First-principles data

DFT (r2SCAN) predicts that the Ti-Mo-Mn compound TiMoMn4 (F-43m) (under biaxial strain of +1.6% in the (001) plane) has a strain energy of 4.345 meV per atom and a ⟨σ_∥⟩ (tension positive) of 3.504 GPa. DFT-PBEsol gives Sc2TiGe (scandium titanium germanide) (Cmcm) (lattice parameters set to TiNb2Ge values) a magnetic moment of 0.29 μ_B/atom. rev-vdW-DF2 predicts that MoReTe4 (molybdenum rhenium telluride) (Pmmn) has a cell volume per atom of 25.6 Å^3/atom. DFT (r2SCAN) gives zinc(II) sulfide (P63mc) (uniaxial strain ∥ [11-20]: +1.2%) a calculated smallest valence-to-conduction band gap at the same k-point of 2.671 eV. Measurements on unstrained ZnS (zincblende, F-43m) find a band gap of 3.8 eV (direct). DFT-PBEsol predicts that tantalum(V) oxide (Cmmm) (optimized from a Cmmm geometry) (remark: without LO-TO splitting) has a highest phonon wavenumber at q = 0 (without LO–TO splitting) of 855 cm^-1. DFT-PBEsol gives VCoSi (Pnma) (+1% biaxial strain in the (010) plane) a calculated E_g of 0.00 eV. OFR2 gives Cr2Pt3Cu (P4/mmm) a calculated E_g of 0.00 eV. DFT-PBEsol predicts that MgCuZn2O4 (magnesium copper zinc oxide) (I-42m) (lattice parameters set to MgCdZn2O4 values) has a ⟨d_NN⟩ of 2.023 Å and an average Cu-site bond length (4 nearest neighbors) of 2.030 Å. vdW-DF3-opt2 predicts that La2Cr2CSi2 (I4/mmm) has a cell volume per atom of 18.0 Å^3/atom. PET-OMat-S (machine-learned potential) predicts that Y4LuP5 (yttrium lutetium phosphide) (I4/m) has a formation enthalpy of -1.64 eV per atom. DFT (LDA) predicts that C14H8N2 (P21) (remark: doubtful: this method may have relaxed the cell to another structure than the given one) has an electron effective mass m* of 2.28 m_0. DFT-PBEsol gives the Ca-Pd-Ag-In compound Ca2Pd3AgIn4 (P-4m2) a calculated E_g of 0.00 eV. PET-OMat-S (machine-learned potential) predicts that the U-Ni compound UNi5 (F-43m) (under biaxial strain of +1.5% in the (111) plane) (remark: without LO-TO splitting) has a highest phonon wavenumber at q = 0 (without LO–TO splitting) of 384 cm^-1. HSEsol gives Au2Al2SeS3 (C2) a cell volume per atom of 20.9 Å^3/atom. vdW-DF-cx predicts that the Mo-W-Rh-Co compound MoWRh2Co4 (Amm2) has a DOS near E_F (about ±0.2 eV) of 0.814 states/eV per atom, an electron spin polarization in an energy window around E_F of -0.45 % and a largest local spin magnetic moment μ_spin of 0.378 μ_B. DFT (r2SCAN) predicts that LiZnCdGaSe4 (I-4) (+2.25% biaxial strain in the (110) plane) has a cell volume per atom of 25.1 Å^3/atom. hybrid DFT (HSE06) gives Li2CdGeTe4 (I-42m) a calculated smallest valence-to-conduction band gap at the same k-point of 1.579 eV. DFT (r2SCAN) gives In2Al3AsSb4 (Cm) an electron effective mass m* of 0.08 m_0. DFT (r2SCAN) gives the Sc-Cr compound ScCr5 (C2/m) a volumetric mass density of 6.649 g cm⁻³, a ⟨d_NN⟩ of 2.451 Å, a unit-cell edge length a of 9.432 Å, a cell length b of 2.902 Å, a lattice constant c of 5.881 Å and a lattice parameter β (conventional cell) of 108.9 °. GW (G0W0 from r²SCAN) gives Pb2Cd2SSe3 (Cm) a calculated smallest valence-to-conduction band gap at the same k-point of 1.379 eV. DFT-PBEsol predicts that chalcopyrite copper aluminium diselenide (under biaxial strain of +3% in the (100) plane, other dimensions fixed) has a harmonic average of the effective mass of holes over crystal directions of 0.290 m_0, a strain energy of 17.55 meV per atom and a ⟨σ_∥⟩ (tension positive) of 4.164 GPa. GLLB-SC gives open-framework silicon (Si24) (uniaxial strain ∥ [001]: +0.8%) a harmonic average of the effective mass of holes over crystal directions of 0.315 m_0. Measurements on unstrained Si (phase not stated) find a hole mass of 0.16 m_e (lowest hole mass). r²SCAN-L gives TaWZr2S8 (P3m1) a DOS near E_F (about ±0.4 eV) of 0.337 states/eV per atom. MS-PBEl predicts that the V-Co-Ga compound VCo5Ga6 (Immm) has a DOS near E_F (about ±0.4 eV) of 0.415 states/eV per atom, an electron spin polarization in an energy window around E_F of 16.29 % and a largest local spin magnetic moment μ_spin of 1.767 μ_B.